{"compound": "BiGaO3", "space_group": "Pcca", "system": "(010) surface", "method": "band alignment in G0W0 (on r²SCAN's bands)", "remark": "about 0.9 eV more on a face of like energy", "limiting barrier from InP by G0W0 [eV]": -0.11}